Computed values

r2SCAN-L gives Cd₂RuHf₃ (P4/mmm) an average volume per atom of 19.7 Å3/atom.